Calculated properties

Formula & Symmetry & System & Functional & Result \\
\hline
tetragonal Cd$_{2}$SeS & P$\bar{4}$m2, tetragonal & temperature: 300, grain: 1000 & HSE & κ$_{L}$,c (300 K, BTE, HSE06) 11.62 W/(m K) \\
monoclinic HfRaSe$_{3}$ & C2/m, monoclinic & spin-paired calculation & r2SCAN+rVV10 & mass per unit volume 7.33 g/cc; energy of cohesion 5.18 eV atom⁻¹ \\